We ran LDA on beta-trigermanium tetranitride (relaxed from P63) and found that its theoretical band gap is 2.25 eV.
We ran PBE+D3(BJ) on WMoS$_2$Se$_2$ in P$\bar{6}$m2 (+1% (0001) biaxial strain) and found that its ΔE vs. the undeformed cell is 2.838 meV per atom and its average in-plane stress (tensile positive) is 2.529 GPa.